Q: What does DFT-PBEsol give for Cs2CuMnI5Cl (space group Fmm2) (remark: doubtful: the cell and its end members may not have kept one structure)?
A: The energy of mixing from Cs2CuMnCl6 and Cs2CuMnI6 in the I4/mmm structure is 2.793 meV/atom.